Sr₂NF in Fd3̄m, carbon dopant on a nitrogen site; hybrid DFT (HSE06); donor level (+/0) above E_v 1.03 eV; donor level (+/0) below E_c 1.42 eV; acceptor level (0/-) above E_v 1.93 eV; acceptor level (0/-) below E_c 0.52 eV